Crystal  Symmetry  System  Method  Remark  net spin magnetisation per cell [μB]  Largest on-site spin moment [μB]
Na2ScCrSe4  P2/m  Cl substituting for Se (next to 1 Cr, 3 Na and 2 Sc), 1 in 16  rMS-RPBEl  -  13  3.673
HfZr₂SnSe₈  P3̄m1, no. 164  substitutional Ga impurity at the Sn site (Ga_Sn), substituted fraction x = 1/4  rMS-RPBEl  doubtful: the moment doesn't fit the electron count, so bands are partly filled on this k-mesh  0.820  0.081
Na₃LaCl₆  R3̄, no. 148  neutral missing Na atom (V_Na) (site 1 of 2), supercell of 30 atoms  DFT-r2SCAN  -  1  0.151
orthorhombic YTiO₃  -  substitutional Eu impurity at the Y site (Eu_Y), substituted fraction x = 1/8  DFT-HSE06  -  14  6.487